Calculated properties

When a surface Cu atom (bonded to 9 Cu, and to Al of the adsorbate; 0.1 Å above the adsorbate-free surface's top heavy atom) beside the adsorbed product of the step AlMe2(OiPr) → AlMe(OiPr)* + Me* on adsorbate-free Cu(111) (surface coverage 1.14 nm⁻²) is calculated with r²SCAN ΔSCF on r²SCAN+rVV10 geometries (remark: its lab check passed, but had no case like this; the product may have lower forms), the Cu 2p3/2 binding energy (referenced to the Fermi level, calibrated to one measured line) is 932.56 eV, the binding energy offset of the copper 2p3/2 photoemission peak from the substrate's own peak is -0.24 eV, the Cu 2p3/2 initial-state shift vs. the substrate line is -0.29 eV and the final-state component of the Cu 2p3/2 CLS (referenced to the substrate line) is 0.05 eV.